the surface reaction MoO₂Br₂_ads → MoO₂Br_ads + Br_ads on Mo(321) with 10.8 × 10¹⁴ cm⁻² of preadsorbed H (lateral cell area: 1.11 nm²) was studied in optB88-vdW//rev-vdW-DF2 (remark: the same calculation in rev-vdW-DF2 missed its lab check on clean surfaces' barriers; the layer rearranges into a higher form than its reference, and a lower one may exist; the clean surface's value is doubtful), where its energy of the transition state less that on the clean surface, both relative to the gas equals 1.59 eV.

Within optB88-vdW//rev-vdW-DF2, the reaction Rh(CH2CHCHCH2)(Cp)* → Rh(Cp)* + CH2CHCHCH2* on Rh(111) precovered with 10.2 O per nm² (1.57 nm² cell) (remark: the same calculation in rev-vdW-DF2 missed its lab check on clean surfaces' barriers; DFT didn't follow the whole path; the clean surface's value is doubtful; it binds differently on the clean surface) is found to have an energy of the transition state less that on the clean surface, both relative to the gas of 1.40 eV.

the reaction Mo((CH3)3CN)2(N(CH3)2)2* → Mo((CH3)3CN)2(CH3NCH2)(N(CH3)2)* + H* on Si-terminated tetragonal MoSi2(112) precovered with 3.6 I per nm² (lateral cell area: 1.65 nm²) was studied in optB88-vdW//rev-vdW-DF2 (remark: the same calculation in rev-vdW-DF2 missed its lab check on clean surfaces' barriers; it binds differently on the clean surface), where its energy of the transition state less that on the clean surface, both relative to the gas equals 0.75 eV.

Within r²SCAN+rVV10//rev-vdW-DF2, the reaction Ru(chd)* → Ru(cyclo[CH2CHCHCHCHCH])* + H* on Ru(10-15) precovered with 13.3 O per nm² (1.35 nm² cell, chd: 1,3-cyclohexadiene) (remark: the same calculation in rev-vdW-DF2 missed its lab check on clean surfaces' barriers; the barrier may be too high, as the path starts above the reactants' lowest state; the search may have missed a lower arrangement of the layer; the barrier may be too low, as DFT didn't follow the whole path; it binds differently on the clean surface) is found to have an energy of the transition state less that on the clean surface, both relative to the gas of 2.12 eV.

Within RPBE//rev-vdW-DF2, the reaction Ir(EtCp)(cod)* → Ir(EtCp)* + cod* on Ir(111) precovered with 3.7 CO per nm² (1.61 nm² cell, cod: 1,5-cyclooctadiene) (remark: the barrier may be too high, as the path starts above the reactants' lowest state; a lower path, on which other bonds change too, may exist; DFT didn't follow the whole path; it binds differently on the clean surface; the clean surface's value is doubtful) is found to have an energy of the transition state less that on the clean surface, both relative to the gas of 0.71 eV.

the reaction SiH₃Cl* → SiH₂Cl* + H* on Ni/Si-terminated NiSi(111) precovered with 1.9 (Cp) per nm² (lateral cell area: 1.54 nm²) was studied in rev-vdW-DF2 (remark: this method missed its lab check on clean surfaces' barriers; the surface itself rearranges; it binds differently on the clean surface; the clean surface's cell may differ in width; the clean surface's value is doubtful), where its energy of the transition state less that on the clean surface, both relative to the gas equals -0.07 eV.

the reaction Al(C2H5)* → Al* + C2H5* on Al-terminated Al3Ti(110) precovered with 10.7 C per nm² (lateral cell area: 1.4 nm²) was studied in optB88-vdW//rev-vdW-DF2 (remark: the same calculation in rev-vdW-DF2 missed its lab check on clean surfaces' barriers; the layer has a lower arrangement that the search missed; the surface itself rearranges; may include a further rebuilding of the surface), where its energy of the transition state less that on the clean surface, both relative to the gas equals -1.52 eV.

SiH₃CH₃* → SiH₂CH₃* + H* on F-precovered, Si-terminated tetragonal WSi₂(112) (16.9 F/nm²) (lateral cell area: 1.24 nm²) was studied in optB88-vdW//rev-vdW-DF2 (remark: the same calculation in rev-vdW-DF2 missed its lab check on clean surfaces' barriers; the layer has a lower arrangement that the search missed; the surface itself rearranges; counts from the reactant's rearranged layer; the top may be too high, as its layer is in a higher form than the reactant's; may include a further rebuilding of the surface; it binds differently on the clean surface), where its energy of the transition state less that on the clean surface, both relative to the gas equals 1.38 eV.

the reaction RuCp2* → Ru(cyclo[CCHCHCHCH])(Cp)* + H* on Al-terminated RuAl(100) precovered with 14.9 Al per nm² (lateral cell area: 1.61 nm²) was studied in optB88-vdW//rev-vdW-DF2 (remark: the same calculation in rev-vdW-DF2 missed its lab check on clean surfaces' barriers; the layer is metastable; DFT didn't follow the whole path; it binds differently on the clean surface), where its energy of the transition state less that on the clean surface, both relative to the gas equals -0.13 eV.

Within r²SCAN+rVV10//rev-vdW-DF2, the reaction Al(C2H5)3* → Al(C2H5)2* + C2H5* on Al-terminated γ-TiAl(110) precovered with 6.6 C2H5 per nm² (lateral cell area: 1.37 nm²) (remark: the same calculation in rev-vdW-DF2 missed its lab check on clean surfaces' barriers; the barrier may be too high, as the path starts above the reactants' lowest state; the saddle has no imaginary mode on a rigid slab; the surface itself rearranges; the layer rearranges into a higher form than its reference, and a lower one may exist; may include a further rebuilding of the surface; the slab's lower magnetic state isn't used; it binds differently on the clean surface) is found to have an energy of the transition state less that on the clean surface, both relative to the gas of 3.49 eV.